{"formula": "hydroxylated (101) surface of α-cristobalite SiO₂, 4.9 OH nm⁻², all single silanols", "case": "reaction O-BMe2* + O3 → O-BMe(OOOMe)* (oxidant's insertion; following O-H* + BMe3 → O-BMe2* + CH4; the grafted B is bonded to one O of the surface), 1.63 nm² simulation cell", "xc": "rev-vdW-DF2//r2SCAN+rVV10", "remark": "not checked against measurements", "pre-reaction adsorption energy, negative when bound [eV]": -0.24, "reaction energy at the most stable site found, from separated reactants to product [eV]": -3.22}
{"formula": "H-terminated Ge(111) with one H per top-layer Ge atom", "case": "reaction Ge-H* + InMe3 → Ge-InMe2* + CH4 (ligand exchange on a hydrogen-ended surface), 1.25 nm² simulation cell", "xc": "rev-vdW-DF2//r2SCAN+rVV10", "remark": "not checked against measurements", "pre-reaction adsorption energy, negative when bound [eV]": -0.40, "reaction energy from separated reactants to separated products [eV]": -1.43, "reaction energy to the adsorbed product state, referenced to the separated reactants, before desorption [eV]": -1.57, "E_des of the gaseous product [eV]": 0.14}
{"formula": "stepped H-covered Si(001)-(2×1) with SB steps of the rebonded type", "case": "reaction SiH3(g) + H* → SiH4(g) (abstraction by a radical) at a surface Si atom that is rebonded to a step, 4.73 nm² simulation cell", "xc": "HSE06-D3(BJ)//r2SCAN+rVV10 with a ωB97M-V cluster correction", "remark": "not checked against measurements; the surface has already gained unpaired spins", "pre-reaction adsorption energy, negative when bound [eV]": -0.68}